DFT results

compound & symmetry & functional & result \\
\hline
LaSc2Cu9 & P63/mmc & r²SCAN & mean La Bader volume 20.5 Å^3; mean Sc Bader volume 11.7 Å^3; mean Cu Bader volume 15.3 Å^3 \\
AlVAsO6 & P42nm & HSE & maximum magnitude of the atomic-sphere moment μ(V) 0.81 Bohr magnetons \\
Ta$_4$Rh$_2$N & Fd-3m & r²SCAN & distance between the nearest tantalum and nitrogen atoms 2.20 Å; distance between the nearest tantalum and rhodium atoms 2.59 Å \\
La7NiRh4 & Cm & r²SCAN & La 5d PDOS at E$_F$ (states/eV/La atom) 0.73; La 4f PDOS at E$_F$ (states/eV/La atom) 0.069; Ni 3d PDOS at E$_F$ (states/eV/Ni atom) 0.12; Rh 4d PDOS at E$_F$ (states/eV/Rh atom) 0.14 \\
ZrZnAl$_2$ & P4/mmm & r²SCAN & magnitude of C$_Q$(Zn) 13.9 MHz; highest ν$_{NQR}$(Zn) 4.18 MHz; electric field gradient V$_{zz}$ at Al 2.74 ×10²¹ V/m²; asymmetry parameter η of the Al EFG tensor 0.02; magnitude of C$_Q$(Al) 9.71 MHz; highest ν$_{NQR}$(Al) 2.91 MHz \\
MnGa2AlSe6 & C2/c & r²SCAN & number of electrons in occupied 4p states per Se atom 4.6; centroid of the occupied Se 4p PDOS (E$_F$ = 0) -2.95 eV \\
ZnGeF$_4$ & C2/c & r²SCAN+rVV10 & electron effective mass m* 0.65 m_0 \\
Y$_4$Ni$_3$Ge$_8$ & Pmm2 & r²SCAN & enthalpy of formation -0.73 eV atom⁻¹ \\